{"compound": "In₅GaN₃PAs₂", "space_group": "#8", "method": "PET-OMAD-S (machine-learned potential)", "bulk modulus [GPa]": 84}
{"compound": "MoPt₃", "space_group": "#194", "method": "r2SCAN meta-GGA", "density [g/cm³]": 18.50, "mean distance to the nearest neighbour [Å]": 2.709, "lattice constant a [Å]": 5.530, "lattice constant c [Å]": 4.618, "mean distance from Pt to its 12 nearest neighbours [Å]": 2.790}
{"compound": "KInW₂O₈", "space_group": "#164", "system": "neutral oxygen-site vacancy (3-fold site), 36-atom supercell", "method": "HSE06 hybrid DFT", "calculated widest gap near the Fermi level [eV]": 4.331, "calculated gap between filled and empty levels [eV]": 4.331}
{"compound": "In₂AlGaS₃Se", "system": "isolated sheet", "method": "r2SCAN meta-GGA", "mean distance to the nearest neighbour [Å]": 2.366, "height between the outermost atoms [Å]": 5.040, "lattice constant a [Å]": 7.525, "lattice constant b [Å]": 7.539, "mean distance from Ga to its 4 nearest neighbours [Å]": 2.442, "mean distance from Al to its 4 nearest neighbours [Å]": 2.418}